r2SCAN gives As2Ga2In2PSb (Pm) (remark: doubtful: it includes the strain energy of another functional's geometry) an energy of mixing from InGaAsSb and InGaAsP in the Pmn21 structure of 15.92 meV/atom.